According to MS1, TiNiZn5 [P4/mmm, tetragonal] (biaxial ε∥ = +0.8%, (001) plane) has an average DOS within approximately ±0.2 eV of the Fermi level of 0.421 states/eV per atom.